DFT results

We ran ωB97X-D3(BJ) on the reactant complex of the gas-phase abstraction Rh(EtCp)(CO)2 + F → Rh(cyclo[C(CHCH3)CHCHCHCH])(CO)2 + HF (doublet) and found that its length of the C–H bond that is cleaved in the reaction is 1.10 Å, its C–H Mayer BO (bond cleaved in the reaction) is 0.92, its d(F–H) for the bond formed by the reaction is 2.62 Å and its Mayer bond order of the F–H bond formed in the reaction is 0.00.

We ran ωB97X-D3(BJ) on the transition state of the gas-phase abstraction Cu(iPr-amd) + O → Cu(CH3CH(CH3)NC(CH2)NCH(CH3)CH3) + OH (triplet path; iPr-amd: N,N'-diisopropylacetamidinate) and found that its distance between the C and H atoms of the bond being broken is 1.34 Å, its Mayer bond order of the breaking C–H bond is 0.52, its length of the forming O–H bond is 1.21 Å and its MBO(O···H) for the bond being formed is 0.46.